cubic NiPd<sub>7</sub> in Fm-3m, No. 225 by r²SCAN -> ρ<sub>calc</sub> 11.48 g/cc
Zn3TeS2 in Cc by r2SCAN+rVV10 -> ρ<sub>calc</sub> 4.88 g/cc, energy above the convex hull of competing phases 40 meV per atom, E<sub>coh</sub> per atom 3.07 eV atom⁻¹
orthorhombic Ru<sub>2</sub>RhGe<sub>3</sub> in P2<sub>1</sub>2<sub>1</sub>2<sub>1</sub>, No. 19 by r²SCAN -> incompressibility 163 GPa
Sc7Pd39BeAlSn8 in Imm2 by r²SCAN -> incompressibility 145 GPa
MoB6O12 in R-3 by r2SCAN+rVV10 -> V/N 12.5 Å^3/atom
triclinic AgSc<sub>15</sub>O<sub>16</sub>(SeO<sub>3</sub>)<sub>8</sub> in P1, No. 1 by r²SCAN -> modulus of elasticity in shear 50 GPa
cubic Ti<sub>8</sub>Ta<sub>17</sub>W<sub>7</sub> in Fm-3m, No. 225 by r²SCAN -> ΔH<sub>f</sub> 0.01 eV atom⁻¹
Ti3SnO8 in Immm by r²SCAN -> energy of the self-trapped electron level below the conduction band edge 0.82 eV, electron self-trapping energy 0.13 eV, energy level below the CBM of an electron self-trapped on Ti 0.82 eV
tetragonal Tl<sub>2</sub>CdTiTe<sub>4</sub> in I-42m, No. 121 by r2SCAN+rVV10 -> ρ<sub>calc</sub> 6.98 g/cc, energy above the convex hull of competing phases 32 meV per atom, E<sub>coh</sub> per atom 3.14 eV atom⁻¹
monoclinic TlCrGeSeS<sub>3</sub> in P2<sub>1</sub>/m, No. 11 by r²SCAN (remark: the magnetic order is undecided) -> maximum local magnetic moment 2.74 μB, J<sub>s</sub> 0.21 T, energy gain of the FM state over the most stable alternative spin configuration 0.0 meV per magnetic atom
LaV3O9 in P21/m by r²SCAN -> ρ<sub>calc</sub> 4.19 g/cc, energy above the convex hull of competing phases 14 meV per atom, E<sub>coh</sub> per atom 6.18 eV atom⁻¹
orthorhombic Li<sub>2</sub>SiTeSe<sub>2</sub> in Cmc2<sub>1</sub>, No. 36 by HSE06 -> calculated E<sub>g</sub>^dir 2.97 eV, calculated E<sub>g</sub>^SOC 2.68 eV
Ba3Sr(O2)4 in R-3 by r2SCAN+rVV10 -> V/N 17.8 Å^3/atom
orthorhombic KCuTiSe<sub>2</sub>S in Cmcm, No. 63 by r²SCAN -> ρ<sub>calc</sub> 4.36 g/cc, energy above the convex hull of competing phases 27 meV per atom, E<sub>coh</sub> per atom 4.09 eV atom⁻¹
hexagonal Zr<sub>6</sub>Ge<sub>2</sub>Si in P-62m, No. 189 by r²SCAN -> incompressibility 128 GPa
tetragonal Zn<sub>8</sub>SnS<sub>8</sub>Cl<sub>4</sub> in P-42m, No. 111 by r2SCAN+rVV10 -> ρ<sub>calc</sub> 3.82 g/cc, energy above the convex hull of competing phases 21 meV per atom, E<sub>coh</sub> per atom 3.24 eV atom⁻¹